Within DFT-PBEsol, Cs<sub>2</sub>GeCl<sub>6</sub> (cesium hexachlorogermanate) (space group Fm-3m, no. 225) (-0.75% biaxial strain parallel to (001)) is found to have an energy relative to the unstrained cell of 0.287 meV/atom and a mean in-plane stress, positive in tension of -0.147 GPa.
Within PET-MAD-S 1.6+D3(BJ) (machine-learned potential), wolframite-type scandium tantalate (space group P2/c, no. 13) (-3% biaxial strain parallel to (001)) is found to have an energy relative to the unstrained cell of 21.81 meV/atom and a mean in-plane stress, positive in tension of -10.54 GPa.
ordered Sn<sub>0.25</sub>Ge<sub>0.375</sub>Si<sub>0.375</sub> (space group Pm, no. 6) (+1.2% biaxial strain parallel to (001)) was studied in GFN1-xTB (tight binding), where its energy relative to the unstrained cell equals 2.506 meV/atom and its mean in-plane stress, positive in tension equals 1.287 GPa.
Within DFT-r2SCAN, ordered In<sub>0.5</sub>Ga<sub>0.5</sub>As (space group Aem2, no. 39) (under uniaxial strain of -1.5% in the [001] direction) is found to have an energy relative to the unstrained cell of 1.188 meV/atom and a uniaxial stress, positive in tension of -0.951 GPa.
Sc5AlN6 (space group C2/m) (+2% biaxial strain in the (001) plane) was studied in PET-OMat-S (machine-learned potential), where its energy relative to the unstrained cell equals 12.29 meV/atom and its mean in-plane stress, positive in tension equals 8.643 GPa.
Within PET-OMAD-S (machine-learned potential), KLiTe (space group P4/nmm, no. 129) ((001) biaxial strain, ε<sub>∥</sub> = +3%, ε<sub>⊥</sub> = 0) is found to have an energy relative to the unstrained cell of 7.040 meV/atom and a mean in-plane stress, positive in tension of 1.212 GPa.
Hf<sub>3</sub>Zr<sub>3</sub>N<sub>4</sub>O<sub>6</sub> (space group Cm, no. 8) (under uniaxial strain of +3% in the [010] direction) was studied in PET-MAD-S 1.6 (machine-learned potential), where its energy relative to the unstrained cell equals 7.700 meV/atom and its uniaxial stress, positive in tension equals 5.938 GPa.
Within GFN1-xTB (tight binding), SnGeSi (space group Pmm2) (+0.75% uniaxial strain along [001]) is found to have an energy relative to the unstrained cell of 0.275 meV/atom and a uniaxial stress, positive in tension of 0.357 GPa.
VFe2Al (space group Fm-3m) (+2% biaxial strain in the (110) plane) was studied in DFT-PBE, where its energy relative to the unstrained cell equals 12.06 meV/atom and its mean in-plane stress, positive in tension equals 8.052 GPa.
Within PET-OMat-S+D3(BJ) (machine-learned potential), WMoS<sub>2</sub>Te<sub>2</sub> (space group P3m1, no. 156) (+4.5% biaxial strain parallel to (0001)) is found to have an energy relative to the unstrained cell of 53.96 meV/atom and a mean in-plane stress, positive in tension of 8.566 GPa.
Within PBE+D3(BJ), SnSSe (space group P-3m1, no. 164) ((0001) biaxial strain, ε<sub>∥</sub> = -2.4%, ε<sub>⊥</sub> = 0) is found to have an energy relative to the unstrained cell of 13.26 meV/atom and a mean in-plane stress, positive in tension of -3.888 GPa.
Within MACE-MPA-0 (machine-learned potential), Cd<sub>2</sub>InGaO<sub>5</sub> (space group P6<sub>3</sub>/mmc, no. 194) (+1.6% biaxial strain parallel to (10-10)) is found to have an energy relative to the unstrained cell of 3.807 meV/atom and a mean in-plane stress, positive in tension of 2.694 GPa.
ordered Mg<sub>0.75</sub>Cd<sub>0.25</sub>O (space group Pm-3m, no. 221) (+2% biaxial strain parallel to (001)) was studied in PET-OMat-S (machine-learned potential), where its energy relative to the unstrained cell equals 6.056 meV/atom and its mean in-plane stress, positive in tension equals 4.209 GPa.
Within GFN1-xTB (tight binding), CoNiSi<sub>4</sub> (space group P4/mmm, no. 123) ((001) biaxial strain, ε<sub>∥</sub> = -3.6%, ε<sub>⊥</sub> = 0) is found to have an energy relative to the unstrained cell of 34.85 meV/atom and a mean in-plane stress, positive in tension of -12.36 GPa.
SnPtS<sub>2</sub>Se<sub>2</sub> (space group Pm, no. 6) (+3% biaxial strain parallel to (001)) was studied in PBE+D3(BJ), where its energy relative to the unstrained cell equals 15.70 meV/atom and its mean in-plane stress, positive in tension equals 3.938 GPa.
ordered Ga<sub>1.5</sub>Al<sub>0.5</sub>O<sub>3</sub> (space group R3, no. 146) (+1% biaxial strain parallel to (0001)) was studied in PET-OMat-S (machine-learned potential), where its energy relative to the unstrained cell equals 2.644 meV/atom and its mean in-plane stress, positive in tension equals 4.291 GPa.
Within PBE+D4, CaCl<sub>2</sub> (calcium chloride) (space group Fm-3m, no. 225) ((001) biaxial strain, ε<sub>∥</sub> = +3%, ε<sub>⊥</sub> = 0) is found to have an energy relative to the unstrained cell of 14.39 meV/atom and a mean in-plane stress, positive in tension of 2.864 GPa.
Within PET-MAD-S 1.6 (machine-learned potential), BaSrRuO4 (space group I4mm) (-1% biaxial strain in the (001) plane) is found to have an energy relative to the unstrained cell of 2.932 meV/atom and a mean in-plane stress, positive in tension of -3.302 GPa.
ordered BiTe<sub>0.5</sub>Se<sub>0.5</sub> (space group P3m1, no. 156) (+1.5% biaxial strain parallel to (0001)) was studied in PBE+D3(BJ), where its energy relative to the unstrained cell equals 2.820 meV/atom and its mean in-plane stress, positive in tension equals 1.014 GPa.
Within CHGNet 0.3.0 (machine-learned potential), Ta3NbO10 (space group Amm2) (+0.5% uniaxial strain along [100]) is found to have an energy relative to the unstrained cell of 0.195 meV/atom and a uniaxial stress, positive in tension of 0.672 GPa.
Within MACE-MPA-0 (machine-learned potential), MgMn<sub>6</sub>Sn<sub>6</sub> (space group P6/mmm, no. 191) (+1% biaxial strain parallel to (0001)) is found to have an energy relative to the unstrained cell of 1.718 meV/atom and a mean in-plane stress, positive in tension of 1.468 GPa.
ordered HgSe<sub>0.25</sub>Te<sub>0.75</sub> (space group R3m, no. 160) (under uniaxial strain of +0.5% in the [0001] direction) was studied in DFT-PBE, where its energy relative to the unstrained cell equals 0.126 meV/atom and its uniaxial stress, positive in tension equals 0.247 GPa.
Within MACE-MPA-0 (machine-learned potential), a sheet of ordered In<sub>0.5</sub>Ga<sub>0.5</sub>Se (-0.75% in-plane biaxial strain) is found to have an energy relative to the unstrained cell of 0.939 meV/atom and a mean in-plane stress, positive in tension of -0.606 N/m.
Within DFT-PBEsol, kesterite-type copper zinc tin sulfide (under +3% shear between [001] and [110]) is found to have an energy relative to the unstrained cell of 2.392 meV/atom and a shear stress of 1.306 GPa.
Within SevenNet-0 (machine-learned potential), GaAlN<sub>2</sub>O<sub>8</sub> (space group C2, no. 5) (-1.6% biaxial strain parallel to (001)) is found to have an energy relative to the unstrained cell of 1.114 meV/atom and a mean in-plane stress, positive in tension of -1.028 GPa.
A sheet of NbSe<sub>2</sub> (niobium diselenide) (uniaxial strain of +3% parallel to the shortest primitive vector, no Poisson relaxation) was studied in PET-OMAD-S (machine-learned potential), where its energy relative to the unstrained cell equals 5.430 meV/atom and its uniaxial stress, positive in tension equals 1.759 N/m.
Within DFT-PBEsol, CoAl (cobalt aluminide) (space group Cm, no. 8) ((010) biaxial strain, ε<sub>∥</sub> = +2%, ε<sub>⊥</sub> = 0) (remark: doubtful) is found to have an energy relative to the unstrained cell of 11.13 meV/atom.
Within PET-OMat-S (machine-learned potential), AlNbO4 (space group Cmmm) (-1% biaxial strain in the (001) plane) is found to have an energy relative to the unstrained cell of 2.506 meV/atom and a mean in-plane stress, positive in tension of -3.864 GPa.
ordered Zr<sub>0.5</sub>Ti<sub>0.5</sub>O<sub>2</sub> (space group Cmmm, no. 65) (+1.6% biaxial strain parallel to (100)) was studied in PET-OMAD-S (machine-learned potential), where its energy relative to the unstrained cell equals 8.922 meV/atom and its mean in-plane stress, positive in tension equals 7.556 GPa.
Fe<sub>2</sub>Co<sub>3</sub>Pt<sub>3</sub> (space group P-4m2, no. 115) (under uniaxial strain of -1.2% in the [001] direction) was studied in MACE-MPA-0 (machine-learned potential), where its energy relative to the unstrained cell equals 1.056 meV/atom and its uniaxial stress, positive in tension equals -2.099 GPa.
h-boron nitride (+0.75% biaxial strain parallel to (0001)) was studied in GFN1-xTB (tight binding), where its energy relative to the unstrained cell equals 3.415 meV/atom and its mean in-plane stress, positive in tension equals 7.806 GPa.
Ba2HfO6Ru (space group P4/mmm, tetragonal) (biaxial ε∥ = +1.6%, (001) plane) was studied in SevenNet-0 (machine-learned potential) (remark: not the ground state), where its energy relative to the unstrained cell equals 6.091 meV/atom and its mean in-plane stress, positive in tension equals 4.198 GPa.